Simulation summary

PBEsol run on amorphous SiO2 with 4.1 OH per nm², band of the symmetric Si-Cl stretch of Cl bonded to Si (mixed with the skeletal bend at SiH bonded to two Cl and O; one mode per cell) at the reacting site after the step O-H* + SiHCl3 → O-SiHCl2* + HCl, 1.5 nm² cell (remark: not checked against measurements; one small patch, and a learned potential made the glass; the product may have lower forms; less sure, as it couples to atoms that were held; rough, from few k-points) finished: absolute IR intensity A per cell (E ∥ surface, both directions summed) = 93 km/mol
r2SCAN+rVV10 run on Ge(100)-(2×1):H,OH (one of each per dimer, OH at the same end of every dimer in a row), band of the Ge-H stretch of GeH bonded to three Ge (4 modes per cell), 1.3 nm² supercell (remark: not checked against measurements; this method's intensities are noisy on Si and Ge, and weak ones by twofold or more) finished: per-cell infrared absorption intensity for light polarized normal to the surface = 85 km/mol